DFT results

1. α-AlF$_{3}$(01-12) with one extra AlF$_{3}$ formula unit, ligand transfer F* + BBr3 → Br* + BFBr2, which hands Br to the added Al atom (originally bonded to 5 F), lateral cell area of 1.92 nm²: rev-vdW-DF2//r2SCAN+rVV10 (remark: r2SCAN+rVV10 missed its lab check on barriers; the barrier may be largely the molecule's release from another site) ΔE‡ relative to the adsorbed state 0.84 eV, E$_{TS}$ relative to the separated reactants 0.27 eV, transition-state energy relative to the adsorbed products 1.11 eV, overall barrier including desorption (largest rise from any state to a later one) 0.84 eV
2. Si0.5Ge0.5(100)-(2×1), with one H on each dimer atom, reaction Si-H* + SiH(NMe2)3 → Si-SiH(NMe2)2* + HNMe2 (ligand exchange on a hydrogen-ended surface), 1.22 nm² cell: HSE06-D3(BJ)//r2SCAN+rVV10 (remark: not checked against measurements; one random arrangement of the alloy) transition-state energy relative to the adsorbed state 1.08 eV, TS energy vs. separated reactants 0.36 eV, energy barrier of the reverse surface reaction, from adsorbed products 0.32 eV